DFT results

When the Si–N bond-breaking reaction between HF and Si(OH)₃-NHSi(OH)₃ (silicon nitride in the cluster approximation) under aqueous conditions (3 extra explicit H2O, [etchant] = 1 M, associative pathway) is calculated with LC-ωPBE-D3(BJ)/SMD//B3LYP-D4 (remark: this method missed its lab check; ωB97M-V's Si-N barriers are far below those from measured etch rates), the Gibbs energy of activation at 25 °C taken as the largest increase from the reactants or any preceding minimum is 45.3 kJ/mol and the log10(k_Eyring/s⁻¹) per bond at 25 °C with 1 mol/L etchant is 4.9. When the aqueous cleavage of the Ga-O bond of [Ga(OH)3-OSi(OH)3]⁻ (a cluster model of a silicate of Ga) by H2O2 (keeping its O-O bond) (3 further explicit waters, etchant at 1 mol/L, a path on which the metal first binds the new group) is calculated with r2SCAN-D4/SMD//B3LYP-D4 (remark: this method missed its lab check; the metal has fewer neighbors than in many solids, so may react far more easily than its film; the metal may hold too few waters; ωB97M-V's barriers on metals are below measured ones; forms with a further bridge, which can be much lower, were left out), the Gibbs energy of activation at 25 °C taken as the largest increase from the reactants or any preceding minimum is 53.0 kJ/mol and the log10(k_Eyring/s⁻¹) per bond at 25 °C with 1 mol/L etchant is 3.5. We ran PBE0-D3(BJ)/SMD//B3LYP-D4 on aqueous Si-C bond breaking by two HF etchant molecules in the Si(OH)₃-CH₃ cluster model of low-k carbon-doped oxide (3 further explicit waters, etchant at 1 mol/L, its parts already together, an alternative to the lowest path found, dissociative path) (remark: this method missed its lab check; rough, as a constrained structure stands in for a saddle) and found that its Gibbs energy of activation at 25 °C taken as the largest increase from the reactants or any preceding minimum is 168.2 kJ/mol. When the cleavage of the Y–O bond by HF in water for the YCl₂(H₂O)-OY(OH)₂(H₂O) cluster model of Y₂O₃ (+3 explicit H₂O, c(etchant) = 1 mol/L, metal first coordinates the entering group, alternative to the most favorable path found) is calculated with ωB97M-V/SMD//B3LYP-D4 (remark: this method missed its lab check; the metal has fewer neighbors than in many solids, so may react far more easily than its film; the metal may hold too few waters; ωB97M-V's barriers on metals are below measured ones; forms with a further bridge, which can be much lower, were left out), the Gibbs energy of activation at 25 °C taken as the largest increase from the reactants or any preceding minimum is 51.3 kJ/mol.